Simulation summary

With PBEsol at r2SCAN's lattice, we obtain for the carbon–aluminum complex (C_O–Al_Zr) in monoclinic zirconia [No. 14] (C1-symmetric defect at the 3-fold O site, q = +3) a mean separation of the defect's carbon atom from 2 neighbouring oxygen atoms of 1.293 Å and a mean separation of the defect's aluminum atom from 2 neighbouring oxygen atoms of 1.854 Å.
With PBEsol at r2SCAN's lattice, we obtain for C on O's site next to C on O's site in bixbyite In2O3 [Ia-3] (charge +4, C1 symmetry) (remark: further local modes may be missing) a ⟨d(C–O)⟩ over 2 O neighbours of the defect C closest to O of 1.338 Å and a length of the defect's C-C bond of 1.388 Å.